| Compound | System | Theory | Remark | Backward pull on the AlF3 unit 15.09 fs into the trajectory [eV/Å] | Backward pull on the AlF3 unit 37.54 fs into the trajectory [eV/Å] | Backward pull on the AlF3 unit 79.54 fs into the trajectory [eV/Å] | Backward pull on the AlF3 unit 145.54 fs into the trajectory [eV/Å] | Backward pull on the AlF3 unit 223.53 fs into the trajectory [eV/Å] |
|---|---|---|---|---|---|---|---|---|
| fluorinated α-Al2O3(0001) (15.3 bridging F nm⁻²) | recoil ejection of AlF3 from the surface, 6.572 eV recoil along the outward surface normal applied to AlF3 as a unit, bridging ligands included, 3 Al-O and 3 F-Al surface bonds, Al 0.84 Å beneath the topmost atom, 1.37 nm² supercell, T = 0 K, single MD trajectory | r2SCAN molecular dynamics | may be off, as the trajectory didn't conserve energy well | 6.79 | 3.49 | 0.47 | 0.18 | 0.21 |